Computed values

## Ti₅Cd₃ in Cmmm
r²SCAN results
bulk elastic modulus: 105 GPa

## Hg₂MgO₃ in Cmc2₁
SevenNet-l3i5 (machine-learned potential) results
bulk elastic modulus: 87 GPa

## TiCu2Pt in P4/mmm
PET-OMat-S (machine-learned potential) results
bulk elastic modulus: 151 GPa

## BeCd3S4 in I-42m
PET-OMAD-S (machine-learned potential) results
bulk elastic modulus: 67 GPa